Simulation summary

Compound	Symmetry	Case	Method	Electronic DOS in a window of about ±0.4 eV centered on the Fermi energy [states/eV per atom]
Zr3C2	R-3c	(0001) surface, 5.4 Å film	LDA	1.006
BaCaGa₄P₄	P-3m1, No. 164	-	PBE	0.058
PdSe2	Pa-3	-	LDA	0.564
Sn4Ge7Si	P3m1	neutral Sn-on-Ge antisite (site 1 of 7), 36-atom cell	LDA	0.157
epsilon-Cu₃Sn	Pmmn, No. 59	-	LDA	0.251
Au₂CuSn	P4mm, No. 99	-	PBE	0.281
Sc8CuAg3Al4	Pm-3m	-	LDA (VWN)	0.842
CaCdPb	P-62m, No. 189	substitutional scandium on the calcium site, 16.7% Sc-doped	LDA	0.303